PBE+D3 predicts that Bi3SbTe6 (space group #160) ((0001)-plane biaxial strain: -0.8%) has an E_strain of 0.946 meV per atom and a direction-averaged in-plane stress σ_ip (positive for tension) of -0.560 GPa.

MACE-MPA-0 (machine-learned potential) predicts that Zr2Ti2Si3Ge (space group #6) (+1.5% shear, axes [100] and [001]) has an E_strain of 0.995 meV per atom and a τ_shear of 1.293 GPa.

PBE predicts that spinel ZnIn2O4 ((001)-plane biaxial strain: +1%) has an E_strain of 1.380 meV per atom and a direction-averaged in-plane stress σ_ip (positive for tension) of 1.809 GPa.

PET-MAD-S 1.6 (machine-learned potential) predicts that 2H-SiC (space group P63mc) (+1.2% uniaxial strain along [1-100]) has an E_strain of 2.012 meV per atom and a σ (uniaxial, tension positive) of 5.158 GPa.